At the B2GP-PLYP-D3(BJ)//ωB97X-D3(BJ) level, the gas-phase ion-pair formation e⁻ + InCl2(SMe) → InCl2⁻ + SMe⁺ + e⁻ (remark: not checked against measurements) shows a thermodynamic threshold energy at 0 K of 8.57 eV.
At the rev-vdW-DF2 level, the step in which adsorbed CH₃CH₂OH and adsorbed Cl react to give adsorbed CH₃CH₂O and adsorbed HCl on Ir(111) (remark: not checked against measurements) shows a ΔE_rxn (species adsorbed separately) of 1.27 eV.